Simulation summary

Compound, Symmetry, Case, Method, Remark, Result
monoclinic zirconia, "P21/c, no. 14", "hydrogen at an interstitial site, global-minimum configuration found for each charge state", r2SCAN, not checked against measurements, "algebraically smallest eigenvalue of Pij, the elastic dipole tensor, in the -1 charge state with EF at the valence-band edge (positive if the crystal expands) -1.3 eV; second-largest principal value of the elastic dipole tensor Pij at q = -1 with the Fermi level at the valence band edge (positive sign for expansion) 3.2 eV; largest principal value of the elastic dipole tensor in charge state -1 with the Fermi level at the VBM (positive for lattice expansion) 9.0 eV"
gas-phase reaction Cu(thd)2 + NH3 → Cu(NH2)(thd) + Hthd, -, "thd: 2,2,6,6-tetramethyl-3,5-heptanedionato", r²SCAN-D4//PBE0-D3(BJ), not checked against measurements, enthalpy change of the reaction at 298 K 104.7 kJ mol⁻¹
"intermediate in the aqueous cleavage of the Si-H bond of SiH-H on an edge of a ten-atom cage cut from silicon and capped with H, as on a (100) face (a cluster model of silicon) by F⁻", -, "3 further explicit waters, etchant at 1 mol/L, associative path; at this point: adduct", B3LYP-D4/C-PCM, -, internuclear distance of the scissile Si–H bond to the leaving group 1.489 Å; d(Si–F) of the new bond 1.991 Å; angle subtended at the central atom by the added group and the leaving group 84 degrees
an O vacancy with 2 N in place of 2 O beside it near the interface of amorphous Al2O3 on amorphous InGaZnO4, -, 2.4 Å into the amorphous InGaZnO4 from interface 1, HSE06, one site in one model; the defect moves or rebonds away from this site, net magnetic moment (spin only) in charge state +4 0.00 μB
wurtzite GaN with Mg on 8.33% of the cation sites and Ge on 8.33% of the cation sites, -, "stress-free, one quasi-random Ga40Mg4Ge4N48 cell, single domain", PBEsol, not checked against measurements, elastic stiffness constant C11 326 GPa; elastic stiffness constant C12 123 GPa; elastic stiffness constant C13 91 GPa; elastic stiffness constant C33 352 GPa; elastic stiffness constant C44 87 GPa
gas-phase reaction Zr(OH)(OMe)3 → Zr(OMe)3 + OH, -, -, a collision-limit estimate on ωB97M(2)//PBE0-D3(BJ), not checked against measurements, "maximum possible log10 k∞ at 200 °C, k∞ in s⁻¹ -39.4; maximum possible log10 k∞ at 300 °C, k∞ in s⁻¹ -29.4; maximum possible log10 k∞ at 400 °C, k∞ in s⁻¹ -22.4"
sigma-3 [1-10] tilt boundary joining the (11-1) plane of one bcc W grain to the (-1-15) plane of the other, -, -, PBEsol + Landauer transport, the same calculation in r2SCAN missed its lab check, specific resistance 1.13 fΩ m²; mean electron reflection probability for incidence from the (11-1) grain 50.8 %; mean electron reflection probability for incidence from the (-1-15) grain 52.2 %; Landauer conductance per unit area 0.4564 ×10¹⁵ S/m²
WCl3 adsorbed on Si-terminated tetragonal WSi2(112), -, -, RPBE//rev-vdW-DF2, the same calculation in rev-vdW-DF2 missed its lab check, chemisorption or physisorption energy (negative if bound) -3.88 eV; formation energy E_f with respect to solid tungsten and gaseous HCl and H2 -2.40 eV
Σ83 (735)[11-2] symmetric tilt grain boundary in CsCl-type RhAl, -, -, r2SCAN, -, "radius of the largest interstitial hole, to the nearest nucleus 2.20 Å"
reaction RhCp(CO)2* → Rh(CO)2* + (Cp)* on Rh(111), -, -, harmonic transition-state theory on rev-vdW-DF2, this method missed its lab check on barriers; it probably has a faster way to split; DFT didn't follow the whole path, "log10 of the rate constant of the forward reaction in s⁻¹ at 200 °C 8.4; log10 of the rate constant of the forward reaction in s⁻¹ at 300 °C 9.1; log10 of the rate constant of the forward reaction in s⁻¹ at 400 °C 9.6; lg(k_rev/s⁻¹) at 300 °C, site-normalised, unit coverages 2.5; log10 of the fraction of gas-phase collisions with the surface that lead to reaction at 300 °C 0.0"
electron-impact fragmentation of ZrF4(OH2) gas into the anion ZrF4⁻ and the cation H2O⁺, -, -, B2GP-PLYP-D3(BJ)//ωB97X-D3(BJ), not checked against measurements, 0 K thermochemical threshold energy 12.64 eV
"Cl-substituted a-Al2O3 (initially bare, 0.9 O nm⁻² replaced, 2 Cl for each)", -, 1.11 nm² supercell, rev-vdW-DF2//r²SCAN+rVV10, "a rebuilt layer, which a real surface needn't reach; one patch of a glass that a learned potential made", "shift of the vacuum level from the unmodified surface, relative to the potential deep in the slab 0.62 eV"
Al/Ir-terminated IrAl(110) with one Al atom 4.4 Å below the surface replaced by Cl, -, -, rev-vdW-DF2, -, h_Cl above the clean-surface top atomic plane -4.19 Å; Cl off-centering distance 0.21 Å; shortest Cl–Ir distance 2.43 Å; Bader effective charge of Cl -0.33 e; Δr_max (host atoms) 0.09 Å
wurtzite AlN, P63mc, "Gd on Al's site, neutral, 1e20 defects/cm³", PBEsol (partly with r²SCAN force constants) + T-matrix and Boltzmann transport, the same calculation in r2SCAN missed its lab check, mean inverse phonon lifetime at 2 THz from the defect mass difference alone 5.5 ns⁻¹; mean inverse phonon lifetime at 3 THz from the defect mass difference alone 82 ns⁻¹; mean inverse phonon lifetime at 4 THz from the defect mass difference alone 470 ns⁻¹; mean inverse phonon lifetime at 6 THz from the defect mass difference alone 81 ns⁻¹; mean inverse phonon lifetime at 8 THz from the defect mass difference alone 65 ns⁻¹; mean inverse phonon lifetime at 12 THz from the defect mass difference alone 70 ns⁻¹
reaction Mo(CH2CHCH2)Cp(CO)2* → Mo(cyclo[CCHCHCHCH])(CH2CHCH2)(CO)2* + H* on Mo(110), -, -, rev-vdW-DF2, this method puts whole depositions too far uphill, "reaction energy relative to isolated adsorbed species, without coadsorbate interactions -0.68 eV"
gas-phase reaction SiF4 → SiF3 + F, -, -, CCSD(T)//PBE0-D3(BJ), -, bond dissociation enthalpy at 298 K 686.8 kJ mol⁻¹
the reaction CHCHCHC* → CCHCHC* + H* on Si/Ti-terminated C54-TiSi2(131) (axes a < b < c), -, -, optB88-vdW//rev-vdW-DF2, not checked against measurements, "reaction energy relative to isolated adsorbed species, without coadsorbate interactions 0.52 eV"
"cubic SiC (3C, F-43m) with 3.12% of the carbon atoms replaced by tin (1.5×10²¹ cm⁻³)", -, "neutral dopants arranged periodically, fixed undoped r2SCAN cell, without spin-orbit interaction", LAK on r²SCAN geometries, not checked against measurements; the valence band edge is ill-defined, calculated mean energy of the second-lowest impurity band in the gap (above the valence band edge) 0.91 eV; calculated bottom of the second-lowest impurity band in the gap (above the valence band edge) 0.78 eV; calculated top of the second-lowest impurity band in the gap (above the valence band edge) 1.10 eV; filling of the second-lowest impurity band in the gap 100 %; share on Sn of the second-lowest impurity band in the gap 33 %; share on Sn's neighbors of the second-lowest impurity band in the gap 20 %
h-boron nitride, "P63/mmc, no. 194", sodium at the boron position, DD-RSH-CAM, a charge may not be stable, maximum stable charge state 1 e; lower end of the stable charge-state range -2 e
"clean strained Si(001)-(2×1), ε∥ = +1.5%", -, "reaction P (adatom) + Si (top layer) → P (top layer) + Si (adatom) (an adatom's exchange into the top layer), 2.44 nm² supercell", RPBE//r²SCAN+rVV10, not checked against measurements; a bare dimer is flat rather than buckled in some state; on this stretched face a flat dimer may be lower, "reaction energy ΔE 0.64 eV; E_rxn to the product, at the best site located 0.08 eV"
Si28B24N54C8H10 model of amorphous SiBCN with 8 at.% hydrogen, -, "reaction Si-C + HF → Si-F + H-C of one molecule with one Si-C bond, one representative site, d(Si–C) = 1.9 Å, attacked Si bound to 3 N + 1 C, leaving C to 2 B + 2 Si, ∠Si–C–X = 99°, 107°, 119°", r²SCAN on r²SCAN+rVV10 geometries, the same calculation in r2SCAN+rVV10 missed its lab check on reaction energies; the glass is a bond-switching model; other bonds change too; this glass's gap and easiest reactions may be those of defects; the molecule splits at another bond first, ΔEr with respect to the isolated gas molecule and the empty glass host (exothermic if < 0) -0.03 eV
single copper adatom on ruthenium (0001) subjected to 1.5% in-plane biaxial compression, -, -, r²SCAN+rVV10, the program warned about an electronic state, relative energy of the hcp site with respect to the fcc site -0.035 eV
first intermediate in the aqueous cleavage of the Si-N bond of Si(NH2)3-NHSi(NH2)3 (a cluster model of silicon nitride) by HF with H3O⁺, -, "3 further explicit waters, etchant at 1 mol/L, its parts already together, associative path; at this point: adduct", B3LYP-D4/C-PCM, -, internuclear distance of the scissile Si–N bond to the leaving group 1.749 Å; d(Si–F) of the new bond 1.732 Å; angle subtended at the central atom by the added group and the leaving group 91 degrees
"InGaZnO4 (amorphous, quench rate = 3 K/ps)", -, "In atom (with a share of the trapped electrons; neighbours O at 2.13, 2.20, 2.23, 2.35 and 2.46 Å; nearest metal Ga at 2.72 Å; 3.21 Å from the defect) at interstitial H (charge -1; as a hydroxyl; nearest metals Ga at 2.6 Å, Ga at 2.6 Å, Zn at 3.1 Å, Zn at 3.1 Å and Zn at 3.2 Å)", r2SCAN, "a learned potential made the glass; metals trap two of the electrons, and in HSE06 such forms are almost never as stable as charge +1; includes a lasting rearrangement of the glass", number of s electrons gained within the atom's sphere on introducing the defect 0.10